Computed values

Compound; Space group; System; Method; Remark; Result; measured
fluorite TiO2; -; -; PBEsol; -; "shear modulus (Hill average) 87.52 GPa; Young's modulus (Hill average) 237.3 GPa; energy relative to the P3121 structure 131.0 meV/atom; Poisson's ratio (Hill average) 0.355"; "TiO2 (phase not stated): shear modulus = 112 GPa; TiO2 (rutile, P42/mnm): Young's modulus = 293 GPa, Poisson's ratio = 0.28"
BiInS2; P-6m2; -; PBE; doubtful: it includes the strain energy of another functional's geometry; energy of formation -0.11 eV per atom; -
In2AuCuAg4; Pmm2; -; SevenNet-0 (machine-learned potential); -; energy of formation -0.04 eV per atom; -
ZrMoS4; P2/m; at 8 GPa; GFN1-xTB (tight binding); doubtful: it relaxed to a cell whose proportions differ from the given one's by over 8%; volume 17.3 Å³ per atom; -
CaTaO3; Pm-3m; +1.5% uniaxial strain along [110]; WC; -; calculated band gap 0.00 eV; -
Na6AsPS4Se4; P1; -0.5% biaxial strain in the (001) plane; PBEsol; -; "longest distance from S to its first shell of neighbours 2.199 Å; strain normal to the (001) plane 0.426 %"; -
HfZr3Se8; Pmm2; -; PBE; -; energy of formation -1.07 eV per atom; -
Hf2SrBaO6; P4/mmm; -; r2SCAN; -; mean electron mass 0.48 electron masses; -
Nb2CN; P3m1; +1.5% biaxial strain in the (0001) plane; PBE; doubtful; mean Fermi velocity 3.859 10⁵ m/s; -
SnGeSi4N8; Pm; -3% uniaxial strain along [001]; GFN1-xTB (tight binding); -; "energy relative to the unstrained cell 5.992 meV/atom; uniaxial stress, positive in tension -5.420 GPa"; -
TiHfO4; C2/m; uniaxial [010] strain of +3%, laterally clamped; PBE; -; "energy relative to the unstrained cell 10.90 meV/atom; uniaxial stress, positive in tension 8.588 GPa"; -
PtS; P42/mmc; +3.6% shear strain between [110] and [001]; r2SCAN; -; "energy relative to the unstrained cell 2.193 meV/atom; shear stress 1.049 GPa"; -